| compound | symmetry | system | theory | energy relative to the unstrained structure [meV/atom] | direction-averaged in-plane stress σ_ip (positive for tension) [GPa] |
|---|---|---|---|---|---|
| ThCr2Si2-type PrCo2Si2 | I4/mmm | +0.8% equibiaxial strain in (001) | CHGNet 0.3.0 (machine-learned potential) | 0.757 | 1.039 |